r2SCAN meta-GGA run on Pd6Cu5Al (No. 65) finished: Drude plasma energy ħΩ_p = 5.41 eV, square root of the mean-square Fermi velocity = 8.38 ×10⁵ m/s, interconnect figure of merit ρλ = 14.4 ×10⁻¹⁶ Ω m², smallest intraband plasma frequency = 5.33 eV, highest plasma frequency ωp in any direction = 5.52 eV, electrical resistivity times electron mean free path (ρ·λ) for transport along the best axis = 13.7 ×10⁻¹⁶ Ω m²
r2SCAN+rVV10 run on AgHgCl4 (No. 14) finished: hole effective mass along the b axis = 0.77 m₀, m*h,∥c = 44 m₀
r2SCAN+rVV10 run on La2NiP (No. 63) finished: bare intraband plasma frequency ħω_p = 2.69 eV, unscreened plasma energy (minimum over polarisation directions) = 1.01 eV, first (lowest) plasmon energy = 11.49 eV, solar absorptance αs (opaque) = 53 %, fraction of daylight transmitted by a 10-nm-thick film = 35 %, hyperbolic window width = 0.00 eV
r2SCAN+U run on NaIn2MoF8 (No. 12) finished: calculated minimum direct band gap = 3.20 eV
HSE06 hybrid DFT run on Ra2ZnN2 (No. 139) finished: calculated energy gap = 1.1 eV
r2SCAN meta-GGA run on Ga (No. 63) finished: reflection dip wavelength λ_dip = 690 nm, reflectance at the dip minimum = 78 %
r2SCAN meta-GGA run on HfZr2NiCu2In3 (No. 38) finished: Vzz(Cu) = -3.08 ×10²¹ V/m², η of the EFG at Cu = 0.22, magnitude of the Cu quadrupole coupling constant = 16.4 MHz, highest nuclear quadrupole resonance frequency of copper = 8.25 MHz
r2SCAN meta-GGA run on Y2ScAs2 (P4/mbm) finished: shear modulus = 51.5 GPa, elastic modulus = 128 GPa, Poisson ratio = 0.24, crystallographic density Dx = 5.44 g/cm^3, bulk modulus B = 82.9 GPa, universal anisotropy factor AU = 0.12